Calculated properties

- clean monoclinic HfO$_{2}$($\bar{1}$11) surface, one impact of a neutral 25 eV Xe atom, perpendicular impact on a slab at 0 K, lateral offsets of 0.80 Å from O lying 1.2 Å below the uppermost host atom and 1.59 Å from Hf lying 1.2 Å below it, depth negative above that atom: r2SCAN molecular dynamics (remark: one trajectory, not a mean) E$_{kin}$ of the projectile at 1.3 fs 25.05 eV, E$_{kin}$ of the projectile at 11.6 fs 25.08 eV, E$_{kin}$ of the projectile at 22.3 fs 24.98 eV, E$_{kin}$ of the projectile at 33 fs 24.10 eV, E$_{kin}$ of the projectile at 43.9 fs 20.30 eV, E$_{kin}$ of the projectile at 58 fs 9.51 eV